DFT results

pyrite-type zinc diselenide; HSE06@PBE; theoretical band gap: 1.7 eV
HfMoN2 [P-6m2], (11-20) surface plane, thickness t = 4.5 Å; PBEsol; work function: 3.8 eV
antifluorite Na2S [Fm-3m], (111) surface, 7.5 Å film; PBE (remark: doubtful: it includes the strain energy of another functional's geometry); surface energy: 0.2 J/m2
ZnAl3C3 [R3m], neutral C vacancy (V_C) (next to 3 Al and 3 Zn), vs. pure elements, 28 atoms/cell; PBEsol; defect formation energy: -1.4 eV
Th2Co3Au [P-6m2]; r2SCAN; volume: 20 Å³/atom
WMoSi4 [C2/m], (110) surface plane, thickness t = 5.9 Å; PBEsol; mean distance to the nearest neighbour: 2.523 Å; distance between the film's outermost nuclei: 4.626 Å; shortest distance between two atoms: 2.506 Å
GeSi2N4 [P2_1/m]; GFN1-xTB (tight binding); mean electron mass: 0.98 m_e
Ge2PBr [Pmn2_1]; rev-vdW-DF2; energy of formation: -0.3 eV/atom